Computed values

Crystal  Symmetry  System  Theory  Number of singly occupied orbitals in the -1 charge state  Number of singly occupied orbitals in the -2 charge state
ordered Mg$_{0.75}$Hg$_{0.25}$Te  P-43m, No. 215  vacant Hg site  r²SCAN+rVV10 with HSE06 band edges  1  0.00